LDA run on BCuSe2 (No. 156) (remark: without LO-TO splitting) finished: highest optical phonon frequency at Γ = 666 cm^-1
PBEsol run on WC-type molybdenum mononitride (No. 187) (remark: without LO-TO splitting) finished: highest optical phonon frequency at Γ = 510 cm^-1
MACE-MPA-0 (machine-learned potential) run on scandium orthoaluminate (No. 160) (remark: without LO-TO splitting) finished: highest optical phonon frequency at Γ = 620 cm^-1
PET-OMat-S (machine-learned potential) run on InLaLi2 (No. 225) (remark: without LO-TO splitting) finished: highest optical phonon frequency at Γ = 310 cm^-1